{"formula": "amorphous InGaZnO4 with a low mass density of 5.53 g cm⁻³", "case": "O atom (bonded to 1 Ga and 2 Zn; 2.95 Å from the defect) at interstitial H (charge -1; as H on metal; nearest metals Zn at 1.6 Å, Zn at 1.7 Å, Zn at 2.9 Å, Zn at 3.1 Å and In at 3.3 Å)", "xc": "r2SCAN", "remark": "such values missed their lab check; a learned potential made the glass; usually not the lowest form at this charge", "oxygen-17 quadrupolar coupling C_Q [MHz]": 5.83, "quadrupole asymmetry parameter η": 0.25}